1. Ba2MnGe2O7 [P-421m]: r2SCAN volume 16.7 Å³ per atom